AlB2 in P6/mmm | PBEsol, fully quasi-harmonic | mean linear thermal expansion coefficient at 300 K (full QHA, PBEsol): 10.1 10⁻⁶/K
Al4CS4 in I-4 | DFT (PBEsol) | mean linear thermal expansion coefficient at 300 K (full QHA, PBEsol): 5.7 10⁻⁶/K | PBEsol thermal expansion mode cancellation ratio −α_neg/α_pos at 300 K: 1 %
NbBe2B2 in I4/mmm | DFT (PBEsol) | mean linear thermal expansion coefficient at 300 K (full QHA, PBEsol): 7.2 10⁻⁶/K | PBEsol thermal expansion mode cancellation ratio −α_neg/α_pos at 300 K: 0.0 %
AuCd-type MoPt | DFT (PBEsol) | mean linear thermal expansion coefficient at 300 K (full QHA, PBEsol): 6.9 10⁻⁶/K | PBEsol thermal expansion mode cancellation ratio −α_neg/α_pos at 300 K: 0.0 %
La3Sc in Pm-3m | DFT (PBEsol) | mean linear thermal expansion coefficient at 300 K (full QHA, PBEsol): 9.8 10⁻⁶/K | PBEsol thermal expansion mode cancellation ratio −α_neg/α_pos at 300 K: 4 %
PrGaSb2 in C2221 | DFT (PBEsol) | mean linear thermal expansion coefficient at 300 K (full QHA, PBEsol): 13.1 10⁻⁶/K | PBEsol share of the thermal expansion from γ > 0 modes offset by γ < 0 modes at 300 K: 1 %
CaHg3 in Pm-3m | DFT (PBEsol) | mean linear thermal expansion coefficient at 300 K (full QHA, PBEsol): 48.5 10⁻⁶/K | PBEsol thermal expansion mode cancellation ratio −α_neg/α_pos at 300 K: 0.0 % | adiabatic compression heating coefficient at 300 K calculated with PBEsol: 16.5 K/GPa
Ca2Pd2Pt2As3 in I-4m2 | PBEsol, fully quasi-harmonic | mean linear thermal expansion coefficient at 300 K (full QHA, PBEsol): 10.3 10⁻⁶/K